We ran MACE-MPA-0+D3(BJ) (machine-learned potential) on cadmium mercury zinc oxide (CdHgZn4O6) [P3m1, no. 156] and found that its elastic constant C11 is 143.5 GPa, its elastic constant C12 is 90.21 GPa, its elastic constant C13 is 91.04 GPa, its elastic constant C33 is 206.8 GPa and its elastic constant C44 is -0.79 GPa. When the Ti-Cu-Al compound Ti2CuAl4 [R-3m, no. 166] is calculated with SevenNet-0 (machine-learned potential) (remark: doubtful: it relaxed to a cell whose proportions differ from the given one's by over 8%), the elastic constant C11 is 145.4 GPa, the elastic constant C12 is 95.85 GPa, the elastic constant C13 is 74.97 GPa, the elastic constant C33 is 199.3 GPa and the elastic constant C44 is 17.36 GPa. We ran GGA-PBEsol on NaClF6 [R-3m, no. 166] (remark: doubtful: the cell is unstable against strain in DFT) and found that its elastic constant C11 is 34.57 GPa, its elastic constant C12 is 18.58 GPa, its elastic constant C13 is 5.00 GPa, its elastic constant C33 is 50.22 GPa and its elastic constant C44 is -125.7 GPa. We ran GGA-PBEsol on sodium chloride (NaCl3) [R-3m, no. 166] and found that its elastic constant C11 is 13.56 GPa, its elastic constant C12 is 9.77 GPa, its elastic constant C13 is 15.20 GPa, its elastic constant C33 is 57.29 GPa and its elastic constant C44 is 0.85 GPa. We ran PET-OMat-S (machine-learned potential) on HgZn5 [P-62m] and found that its elastic constant C11 is 52.49 GPa, its elastic constant C12 is 53.48 GPa, its elastic constant C13 is 49.31 GPa, its elastic constant C33 is 113.0 GPa and its elastic constant C44 is 0.72 GPa. When the Cr-Mn-Fe compound CrMn2Fe [Fm-3m, no. 225] is calculated with r²SCAN (remark: doubtful: the cell is unstable against strain in DFT), the elastic constant C11 is 20.92 GPa, the elastic constant C12 is 47.97 GPa and the elastic constant C44 is -39.76 GPa. When copper bismuth antimonide (CuBiSb) [I4mm, no. 107] is calculated with rVV10 (remark: doubtful: the cell is unstable against strain in DFT), the elastic constant C11 is 63.14 GPa, the elastic constant C12 is 31.04 GPa, the elastic constant C13 is 25.99 GPa, the elastic constant C33 is 54.71 GPa and the elastic constant C44 is -0.97 GPa. When the Au-Cu-Sn compound Au2CuSn [Fm-3m, no. 225] is calculated with SevenNet-0 (machine-learned potential), the elastic constant C11 is 73.74 GPa, the elastic constant C12 is 99.49 GPa and the elastic constant C44 is -21.90 GPa. We ran PET-OMAD-S+D3(BJ) (machine-learned potential) on LuSF [P4/nmm, no. 129] and found that its elastic constant C11 is 101.9 GPa, its elastic constant C12 is 116.3 GPa, its elastic constant C13 is 75.10 GPa, its elastic constant C33 is 159.6 GPa and its elastic constant C44 is 51.57 GPa. We ran SevenNet-0 (machine-learned potential) on NaBrF [I4/mmm] and found that its elastic constant C11 is 47.74 GPa, its elastic constant C12 is 8.51 GPa, its elastic constant C13 is 16.00 GPa, its elastic constant C33 is 63.59 GPa and its elastic constant C44 is -4.74 GPa. When the La-Sn compound LaSn [Pm-3m, no. 221] is calculated with BEEF-vdW (remark: doubtful: the cell is unstable against strain in DFT), the elastic constant C11 is -4.58 GPa, the elastic constant C12 is 75.66 GPa and the elastic constant C44 is -11.61 GPa. When InBr2I [P6_3/mmc, no. 194] (lattice parameters set to TlBr2I values) is calculated with GGA-PBEsol, the elastic constant C11 is 9.25 GPa, the elastic constant C12 is 7.96 GPa, the elastic constant C13 is 12.58 GPa, the elastic constant C33 is 24.79 GPa and the elastic constant C44 is -0.78 GPa. We ran HSE12s on the Ti-Rh-Ag-Al compound TiRhAgAl [I-4m2, no. 119] (remark: doubtful: the cell is unstable against strain in DFT) and found that its elastic constant C11 is 125.3 GPa, its elastic constant C12 is 211.3 GPa, its elastic constant C13 is 136.5 GPa, its elastic constant C33 is 219.4 GPa and its elastic constant C44 is 16.62 GPa. We ran SevenNet-l3i5 (machine-learned potential) on V [Pm-3n, no. 223] and found that its elastic constant C11 is -1533 GPa, its elastic constant C12 is 1075 GPa and its elastic constant C44 is 51.64 GPa. When GaSc3N3As [P3m1, no. 156] is calculated with GGA-PBEsol (remark: doubtful: the cell is unstable against strain in DFT), the elastic constant C11 is 153.4 GPa, the elastic constant C12 is 90.73 GPa, the elastic constant C13 is 95.58 GPa, the elastic constant C33 is 161.1 GPa and the elastic constant C44 is -77.68 GPa. When the Co-Ag-Al compound Co3AgAl4 [Im-3m, no. 229] is calculated with EAM (force field), the elastic constant C11 is 18.09 GPa, the elastic constant C12 is 66.89 GPa and the elastic constant C44 is 42.49 GPa. We ran PET-OMAD-S+D3(BJ) (machine-learned potential) on calcium telluride (CaTe) [R-3m, no. 166] (remark: doubtful: the cell is unstable against strain in DFT) and found that its elastic constant C11 is 44.48 GPa, its elastic constant C12 is 44.34 GPa, its elastic constant C13 is 3.59 GPa, its elastic constant C33 is 21.24 GPa and its elastic constant C44 is -3.46 GPa. We ran vdW-DF2 on beryllium lead sulfide (BePb3S4) [P-43m, no. 215] (remark: doubtful: the cell is unstable against strain in DFT) and found that its elastic constant C11 is 48.35 GPa, its elastic constant C12 is 37.04 GPa and its elastic constant C44 is -27.35 GPa. When iridium ruthenium oxide (IrRuO3) [Pm-3m, no. 221] is calculated with MACE-MPA-0 (machine-learned potential), the elastic constant C11 is 201.9 GPa, the elastic constant C12 is 176.4 GPa and the elastic constant C44 is -20.93 GPa. We ran GGA-PBEsol on the Mn-Sn-Al compound Mn2SnAl [P4/mmm, no. 123] (remark: doubtful: the cell is unstable against strain in DFT) and found that its elastic constant C11 is 64.13 GPa, its elastic constant C12 is 125.4 GPa, its elastic constant C13 is 61.12 GPa, its elastic constant C33 is 250.6 GPa and its elastic constant C44 is 51.13 GPa. When BaZnPb6 [P4/mmm] is calculated with PET-MAD-S 1.6 (machine-learned potential), the elastic constant C11 is 39.47 GPa, the elastic constant C12 is 38.92 GPa, the elastic constant C13 is 30.86 GPa, the elastic constant C33 is 55.53 GPa and the elastic constant C44 is -5.25 GPa. When cesium lithium tungsten oxide (CsLiWO4) [I-4, no. 82] is calculated with GGA-PBEsol (remark: doubtful: the cell is unstable against strain in DFT), the elastic constant C11 is 36.32 GPa, the elastic constant C12 is 15.73 GPa, the elastic constant C13 is 19.91 GPa, the elastic constant C33 is 30.96 GPa and the elastic constant C44 is -70.83 GPa. We ran EAM (force field) on the Ag-Cu-Al compound AgCu2Al3 [P-3m1, no. 164] and found that its elastic constant C11 is 73.37 GPa, its elastic constant C12 is 68.19 GPa, its elastic constant C13 is 52.60 GPa, its elastic constant C33 is 153.8 GPa and its elastic constant C44 is -0.83 GPa. We ran GGA-PBEsol on MnFePb2 [P4/mmm] (remark: doubtful: the cell is unstable against strain in DFT) and found that its elastic constant C11 is 61.77 GPa, its elastic constant C12 is 88.48 GPa, its elastic constant C13 is 56.79 GPa, its elastic constant C33 is 59.12 GPa and its elastic constant C44 is -3.15 GPa. When rubidium bromide (RbBr3) [R-3m, no. 166] is calculated with GGA-PBEsol, the elastic constant C11 is 8.26 GPa, the elastic constant C12 is 7.51 GPa, the elastic constant C13 is 7.03 GPa, the elastic constant C33 is 14.83 GPa and the elastic constant C44 is 0.09 GPa. We ran PET-MAD-S 1.6 (machine-learned potential) on GeSb3 [R-3m, no. 166] and found that its elastic constant C11 is 88.24 GPa, its elastic constant C12 is 29.69 GPa, its elastic constant C13 is 20.16 GPa, its elastic constant C33 is 26.48 GPa and its elastic constant C44 is -0.19 GPa. We ran SevenNet-0 (machine-learned potential) on cobalt nickel silicide (CoNi2Si2) [I4/mmm, no. 139] and found that its elastic constant C11 is 73.27 GPa, its elastic constant C12 is 225.1 GPa, its elastic constant C13 is 185.4 GPa, its elastic constant C33 is 308.4 GPa and its elastic constant C44 is -29.27 GPa. We ran SevenNet-l3i5 (machine-learned potential) on the Ni-Pd-In compound NiPd2In3 [P3m1, no. 156] and found that its elastic constant C11 is 59.58 GPa, its elastic constant C12 is 57.77 GPa, its elastic constant C13 is 73.34 GPa, its elastic constant C33 is 113.9 GPa and its elastic constant C44 is -11.36 GPa. When InScB2N4 [I-42m] (on the lattice of InGaB2N4) is calculated with GGA-PBEsol, the elastic constant C11 is 338.9 GPa, the elastic constant C12 is 196.6 GPa, the elastic constant C13 is 236.6 GPa, the elastic constant C33 is 482.2 GPa and the elastic constant C44 is -17.39 GPa. We ran PET-OMat-S (machine-learned potential) on yttrium iron oxide (Y2Fe2O5) [P4_2/m, no. 84] and found that its elastic constant C11 is 178.7 GPa, its elastic constant C12 is 68.53 GPa, its elastic constant C13 is 59.36 GPa, its elastic constant C33 is 330.4 GPa and its elastic constant C44 is -8.94 GPa. When La2Au6Tl [P-3m1] (on the lattice of La2Au6Al) is calculated with PET-MAD-S 1.6 (machine-learned potential), the elastic constant C11 is 120.2 GPa, the elastic constant C12 is 105.7 GPa, the elastic constant C13 is 112.5 GPa, the elastic constant C33 is 147.8 GPa and the elastic constant C44 is 26.77 GPa. We ran r²SCAN on HfSeBr2 [R3m, no. 160] (remark: doubtful: the cell is unstable against strain in DFT) and found that its elastic constant C11 is 38.05 GPa, its elastic constant C12 is 46.50 GPa, its elastic constant C13 is 7.83 GPa, its elastic constant C33 is 12.92 GPa and its elastic constant C44 is 7.59 GPa.